Simulation summary

[HSE] BaMn2Al2 (I4/mmm): formation energy per atom = -0.04 eV atom⁻¹
[RPA@r2SCAN] MgAg2Sn (P4/mmm): formation energy per atom = -0.10 eV atom⁻¹
[BLYP] Pb2Se3 (C2/c) (remark: doubtful: it includes the strain energy of another functional's geometry): formation energy per atom = -0.30 eV atom⁻¹
[r²SCAN] Ti3CoS6 (R3), R3-ordered, unlike-pair fraction 50%: formation energy per atom = -1.37 eV atom⁻¹
[GGA-PBEsol] TaPt6Pb (Amm2): formation energy per atom = -0.38 eV atom⁻¹
[rev-vdW-DF2] C4H8N2S2 (C2/c): formation energy per atom = 0.01 eV atom⁻¹
[DFT-LDA] Cd2BeS2Se (Imm2) (remark: doubtful: it includes the strain energy of another functional's geometry): formation energy per atom = -0.74 eV atom⁻¹
[GGA-PBEsol] Au2CuSn (R3m): formation energy per atom = -0.03 eV atom⁻¹
[OFR2] AuAsO4 (C2/c) (remark: doubtful: it includes the strain energy of another functional's geometry): formation energy per atom = -0.72 eV atom⁻¹
[rev-vdW-DF2] Ti4S5Se2Te (P3m1): formation energy per atom = -1.15 eV atom⁻¹
[vdW-DF-cx] Pb2MnMoO6 (I4/m) (remark: doubtful: it includes the strain energy of another functional's geometry): formation energy per atom = -1.72 eV atom⁻¹
[rMS-RPBEl] SnTl2GeP4 (Fmm2): formation energy per atom = 0.20 eV atom⁻¹